Calculations on antifluorite Li₂S(111) surface (No. 225) (9.9-Å-thick slab) with TPSS yield a calculated minimum direct energy gap of 3.771 eV. Calculations on rutile SnO₂(100) surface (No. 136) (11.9-Å-thick slab) with HSE06@PBE yield a calculated minimum direct energy gap of 3.054 eV. When bulk SnO2 (P42/mnm) is measured, the band gap is 3.47 eV (298 K).